First-principles data

With r2SCAN on a learned potential's paths, we obtain for C vacancy migration in antiperovskite Fe3SnC (path: the easiest) a migration barrier of 3.36 eV.